Computed values

When Pt(111) with adsorbed CH$_{3}$CH$_{2}$CH$_{2}$ is calculated with RPBE//rev-vdW-DF2 (remark: the same calculation in rev-vdW-DF2 missed its lab check), the formation energy relative to CH$_{4}$(g) and H$_{2}$(g) is 2.36 eV.
When the Si adatom on Ru/Si-terminated CsCl-type RuSi(211) (ideal cut) is calculated with PBEsol + transition-state theory with r²SCAN vibrations (remark: the same calculation in r2SCAN missed its lab check on pure metals' adatoms; this ideal face wouldn't be stable in equilibrium), the log10[D$_{d}$ (cm²/s)] along [01-1] at T = 300 °C is -15.1.
When Zn on Si's site next to interstitial C in diamond cubic Si (Fd-3m) (charge -1, spin 1/2, about C2v symmetry, nucleus: Si with 4 Si at 2.36 to 2.37 Å, 4.99 Å from the atom with the most spin, mean of 4 alike) is calculated with DD-PBE0 on HSE06 geometries (remark: a lower, rearranged state exists; the isotropic part lacks core polarization), the Fermi-contact hyperfine coupling a for silicon-29 is -10.2 MHz and the anisotropic ²⁹Si hyperfine constant b (A∥ = a + 2b) is -0.24 MHz.
We ran DFT-r2SCAN on cobalt replacing iridium at the intrinsic stacking fault on the (111) plane in Ir (#225) (remark: not checked against measurements) and found that its E$_{seg}$ at the site nearest the fault plane, negative for binding is -0.182 eV.
When free-standing monolayer h-BN with one H-functionalized pore (six-atom ring vacancy, one H at each of the 6 rim sites) and a single CH$_{4}$ molecule on the sheet is calculated with r²SCAN+rVV10, the zero-point energy shift of the penetration transition state relative to the free-gas limit is 0.124 eV.
When ZrO$_{2}$:Ti (18.8 cat%) in the monoclinic P21/c phase (fully relaxed, single Zr$_{26}$Ti$_{6}$O$_{64}$ SQS) is calculated with DFT-PBEsol (remark: not checked against measurements), the ⟨ε$_{∞}$⟩ is 5.63.
When interstitial Mg in Al2SbAs (P-4m2) (an ordered alloy) is calculated with DD-RSH-CAM (remark: a lower state may be missing; spin-orbit coupling matters here, and is left out; a less sure level; may be too deep; a charge may not be stable; this method missed its lab check), the (2+/1+) CTL above the VBM is 1.10 eV, the (2+/1+) CTL below the CBM is 0.34 eV, the (1+/0) CTL above the VBM is 1.31 eV and the (1+/0) CTL below the CBM is 0.14 eV.
We ran HSE06-D3(BJ)//r²SCAN+rVV10 on the ligand transfer F* + CCl4 → Cl* + CFCl3, which hands Cl to a top Al atom (originally bonded to 3 O and 3 F) on fluorinated α-phase Al$_{2}$O$_{3}$(0001) with 15.3 F per square nanometre (surface unit cell of 1.37 nm²) (remark: not checked against measurements; a surface atom is also pulled from its site; the product has a lower form) and found that its reaction energy ΔE = E(separated products) − E(separated reactants) is 2.52 eV and its desorption energy of the gaseous reaction product is 0.38 eV.
When one impact of a neutral 25 eV Ar atom on restructured a-Si$_{3}$N$_{4}$ with NH$_{2}$ and NH (incident along the normal, aimed at a point 0.1 Å from the highest Si atom, on a line that passes 0.60 Å from H 0.7 Å above the top and 0.66 Å from N at the top, slab at 0 K, depths below the host's highest atom, negative above it) is calculated with r²SCAN molecular dynamics (remark: the total energy wasn't well conserved; one trajectory, not a mean; a learned potential made the glass), the potential energy gain after 215.2 fs is 12.17 eV and the potential energy gain after 337.1 fs is 8.93 eV.
When Y-doped wurtzite AlN (25% of cations replaced), dopants in full columns along [0001] (unstrained Al$_{36}$Y$_{12}$N$_{48}$ supercell) is calculated with DFT-PBEsol, the longitudinal wave velocity along the c axis at constant electric displacement is 8.62 km/s.
When an O vacancy holding one H (charge 0; as H on metal; the missing O was bonded to 3 Ga; nearest metals Ga at 1.9 Å, Ga at 2.0 Å, Ga at 2.4 Å, Ga at 3.4 Å and Ga at 3.6 Å) in amorphous Ga2O3 is calculated with DFT-HSE06 (remark: not checked against measurements; a learned potential made the glass; it may ionize in a larger cell), the E(q) − [E(q+1) + E(q−1)]/2 (positive means charge state q is never stable) is 0.32 eV.
We ran HSE06//r²SCAN+rVV10 on the (111) surface of cubic bixbyite In$_{2}$O$_{3}$, initially clean, after substitution of 2 F for each of 3.4 O atoms per nm² (surface unit cell of 1.78 nm²) (remark: a rebuilt layer, which a real surface needn't reach) and found that its shift of the vacuum level from the unmodified surface, relative to the potential deep in the slab is 0.67 eV.